First-principles data

Compound, Space group, System, Functional, Result
tetragonal KLaCo3Ge3, P4/nmm, -, r²SCAN+rVV10, bulk modulus B 23 GPa
trigonal MoAsTe2, P-3m1, -, optB86b-vdW, atomic volume 25.3 Å³ per atom
Li3Zr12O8N8, P2/m, -, DFT-r2SCAN, ΔHf -2.42 eV/atom
tetragonal NaZrAl4Si, P4/nmm, without spin polarization, r²SCAN+rVV10, atomic volume 18.5 Å³ per atom